Simulation summary

Q: What does harmonic transition-state theory on optB88-vdW//rev-vdW-DF2 give for the reaction SiC* → C* + Si* on Co/Si-terminated CoSi(100) (remark: the same calculation in rev-vdW-DF2 missed its lab check on barriers)?
A: The log10 of the forward rate constant in s⁻¹ (200 °C) is 2.2, the log10 of the forward rate constant in s⁻¹ (300 °C) is 4.1 and the log10 of the forward rate constant in s⁻¹ (400 °C) is 5.3.

Q: What does harmonic transition-state theory on r2SCAN+rVV10//rev-vdW-DF2 give for the dissociation of adsorbed CH3O into adsorbed CH3 and O on Mo(321) (remark: the same calculation in rev-vdW-DF2 missed its lab check on barriers)?
A: The log10 of the forward rate constant in s⁻¹ (200 °C) is -1.3, the log10 of the forward rate constant in s⁻¹ (300 °C) is 1.2, the log10 of the forward rate constant in s⁻¹ (400 °C) is 3.0 and the log10 of the backward rate constant in s⁻¹ (300 °C, per site at unit coverages) is -12.9.

Q: What does harmonic transition-state theory on optB88-vdW//rev-vdW-DF2 give for the dissociation of adsorbed CH3CHCH2 into adsorbed CH2CHCH2 and H on Rh(111) (remark: the same calculation in rev-vdW-DF2 missed its lab check on barriers)?
A: The log10 of the forward rate constant in s⁻¹ (200 °C) is 8.9, the log10 of the forward rate constant in s⁻¹ (300 °C) is 9.5, the log10 of the forward rate constant in s⁻¹ (400 °C) is 10.0, the log10 of the backward rate constant in s⁻¹ (300 °C, per site at unit coverages) is 6.3 and the log10 of the reaction probability per collision from the gas (300 °C) is 0.0.

Task: estimate the harmonic transition-state theory on RPBE//rev-vdW-DF2 result for BH3* → BH2* + H* on acac-precovered Ru(0001) (2.5 acac/nm²) (1.59 nm² cell, acac: acetylacetonate).
Answer: log10 of the forward rate constant in s⁻¹ (200 °C) 13.0, log10 of the forward rate constant in s⁻¹ (300 °C) 13.1, log10 of the forward rate constant in s⁻¹ (400 °C) 13.1 and log10 of the backward rate constant in s⁻¹ (300 °C, per site at unit coverages) 11.7

Q: What does harmonic transition-state theory on RPBE//rev-vdW-DF2 give for the reaction Al(CH3)3I* → Al(CH3)2I* + CH3* on Cu(111) (remark: an adsorbate has partly split)?
A: The log10 of the forward rate constant in s⁻¹ (200 °C) is 2.5, the log10 of the forward rate constant in s⁻¹ (300 °C) is 4.1 and the log10 of the forward rate constant in s⁻¹ (400 °C) is 5.2.

Q: What does harmonic transition-state theory on r2SCAN+rVV10//rev-vdW-DF2 give for the reaction Ti(N(CH3)2)* → Ti(CH3NCH2)* + H* on N/Ti-terminated TiN(100) (remark: the same calculation in rev-vdW-DF2 missed its lab check on barriers; the barrier may be too low, as DFT didn't follow the whole path)?
A: The log10 of the forward rate constant in s⁻¹ (200 °C) is 7.5, the log10 of the forward rate constant in s⁻¹ (300 °C) is 8.4 and the log10 of the forward rate constant in s⁻¹ (400 °C) is 9.1.

Task: estimate the harmonic transition-state theory on r2SCAN+rVV10//rev-vdW-DF2 result for the reaction BHCl2* → BHCl* + Cl* on W(110) (remark: the same calculation in rev-vdW-DF2 missed its lab check on barriers).
Answer: log10 of the forward rate constant in s⁻¹ (200 °C) 12.6, log10 of the forward rate constant in s⁻¹ (300 °C) 12.7, log10 of the forward rate constant in s⁻¹ (400 °C) 12.7, log10 of the backward rate constant in s⁻¹ (300 °C, per site at unit coverages) 2.5 and log10 of the reaction probability per collision from the gas (300 °C) 0.0

Q: What does harmonic transition-state theory on r2SCAN+rVV10//rev-vdW-DF2 give for the dissociation of adsorbed Al(CH2CHCH2)I into adsorbed Al(CH2CHCH2) and I on the Al/Ir-terminated IrAl(110) surface (remark: the same calculation in rev-vdW-DF2 missed its lab check on barriers; DFT didn't follow the whole path)?
A: The log10 of the forward rate constant in s⁻¹ (200 °C) is 6.6, the log10 of the forward rate constant in s⁻¹ (300 °C) is 7.9, the log10 of the forward rate constant in s⁻¹ (400 °C) is 8.8 and the log10 of the backward rate constant in s⁻¹ (300 °C, per site at unit coverages) is 7.3.

Q: What does harmonic transition-state theory on optB88-vdW//rev-vdW-DF2 give for the reaction C2H6* → 2 CH3* on Ru/Si-terminated CsCl-type RuSi(110) (remark: the same calculation in rev-vdW-DF2 missed its lab check on barriers)?
A: The log10 of the forward rate constant in s⁻¹ (200 °C) is -16.2, the log10 of the forward rate constant in s⁻¹ (300 °C) is -11.5, the log10 of the forward rate constant in s⁻¹ (400 °C) is -8.1, the log10 of the backward rate constant in s⁻¹ (300 °C, per site at unit coverages) is -5.0 and the log10 of the reaction probability per collision from the gas (300 °C) is -23.2.

Task: estimate the harmonic transition-state theory on rev-vdW-DF2 result for the reaction CHCCCHC* → CHCC* + CHC* on Si-terminated C49-TiSi2(021) (axes a < c < b) (remark: this method missed its lab check on barriers; the surface itself rearranges).
Answer: log10 of the forward rate constant in s⁻¹ (200 °C) 2.3, log10 of the forward rate constant in s⁻¹ (300 °C) 4.4 and log10 of the forward rate constant in s⁻¹ (400 °C) 5.8

Task: estimate the harmonic transition-state theory on RPBE//rev-vdW-DF2 result for the dissociation of adsorbed CH3NH into adsorbed CH2NH and H on Ni(111).
Answer: log10 of the forward rate constant in s⁻¹ (200 °C) 4.7, log10 of the forward rate constant in s⁻¹ (300 °C) 6.1, log10 of the forward rate constant in s⁻¹ (400 °C) 7.1 and log10 of the backward rate constant in s⁻¹ (300 °C, per site at unit coverages) 8.3

Q: What does harmonic transition-state theory on RPBE//rev-vdW-DF2 give for the decomposition OH* → H* + O* on the Si-terminated RhSi(011) slab (MnP prototype, axes b < a < c)?
A: The log10 of the forward rate constant in s⁻¹ (200 °C) is -2.7, the log10 of the forward rate constant in s⁻¹ (300 °C) is 0.0, the log10 of the forward rate constant in s⁻¹ (400 °C) is 1.9 and the log10 of the backward rate constant in s⁻¹ (300 °C, per site at unit coverages) is 9.9.